| formula | functional | remark | energy barrier measured from the isolated adsorbed reactants [eV] |
|---|---|---|---|
| CCHCHCHCCH<sub>2</sub>CH<sub>2</sub>CO + O → CCHCHCHCCHCH<sub>2</sub>CO + OH reaction with all species adsorbed on Rh(111) | rev-vdW-DF2 | this method missed its lab check | 1.21 |